First-principles data

## In$_{2}$O$_{3}$ in the amorphous phase, In atom (bonded to 5 O at 2.03 to 2.24 Å), pristine structure from quench run 2
HSE06 on r²SCAN geometries results
remark: such values missed their lab check, which had only other elements; a learned potential made the glass
nuclear quadrupole interaction constant C_Q(¹¹⁵In): -181 MHz

## the reaction Co(tmeda)Cl* + AlH(CH3)2Cl* → Co(tmeda)(CH3)Cl* + AlH(CH3)Cl* on Al/Co-terminated CoAl(110), tmeda: tetramethylethylenediamine
RPBE//rev-vdW-DF2 results
remark: only an estimate, as no saddle converged
barrier height from the separately adsorbed reactants: 1.60 eV

## Ga$_{2}$O$_{3}$ in the amorphous phase, O atom (bonded to 3 Ga; 3.93 Å from the defect) at interstitial H (charge -1; as a hydroxyl; nearest metals Ga at 2.4 Å, Ga at 2.4 Å, Ga at 2.8 Å, Ga at 3.0 Å and Ga at 3.3 Å)
DFT (r2SCAN) results
remark: not checked against measurements; a learned potential made the glass; metals trap two of the electrons, and in HSE06 such forms are almost never as stable as charge +1; includes a lasting rearrangement of the glass; without the cell's charged background, about 0.2 eV higher per unit of positive charge; with the core hole its sign may differ
initial-state O 1s core-level binding energy shift relative to the O average in the defect-free film: 0.49 eV
O 1s binding energy shift in the initial-state approximation, relative to the same atom without the defect: 0.42 eV

## gas-phase reaction e + GaH$_{2}$F → GaH$_{2}$ + F⁺ + 2e
r²SCAN-D4//ωB97X-D3(BJ) results
remark: not checked against measurements
0 K thermochemical limit for the reaction: 23.15 eV

## amorphous InGaZnO_x (In/Ga/Zn molar ratio 2/1/2), O atom (bonded to 2 In and 1 Ga; to 2 In, 1 Ga and 1 Zn without the defect; 2.23 Å from the defect) at an O vacancy holding two H (charge 0; as two H on metals; the missing O was bonded to 2 In, 1 Ga and 1 Zn; nearest metals Zn at 1.9 Å, In at 2.2 Å, Ga at 2.3 Å, In at 2.6 Å and Zn at 3.1 Å)
LAK on r²SCAN geometries results
remark: such values missed their lab check; a learned potential made the glass; includes a lasting rearrangement of the glass
C_Q (e²qQ/h) of ¹⁷O: 4.75 MHz

## YAG (Y3Al5O12) (space group Ia-3d), interstitial Ru, with the pure elements as reservoirs
r²SCAN with HSE06 band edges results
remark: a lower state may be missing; not checked against measurements
formation energy for E$_{F}$ in the middle of the band gap: 6.52 eV
most stable charge state with the Fermi level at midgap: 2 e

## the aqueous cleavage of the Si-Si bond of SiH2-Si on an edge of a ten-atom cage cut from silicon and capped with H, as on a (100) face (a cluster model of silicon) by water, 3 further explicit waters, in pure water, direct path with no adduct
B3LYP-D4/C-PCM results
remark: this method missed its lab check; rough, as its top isn't a saddle
Gibbs energy change at 25 °C on going from the structure at the foot of the ωB97M-V barrier to the one at its top: 143.1 kJ mol⁻¹

## reaction GeH$_{3}$(NiPr$_{2}$)(g) + e⁻ → GeH$_{2}$(NiPr$_{2}$)⁻(g) + H(g)
ωB97M-V//ωB97X-D3(BJ) results
remark: not checked against measurements
0 K thermochemical limit for the reaction: 1.78 eV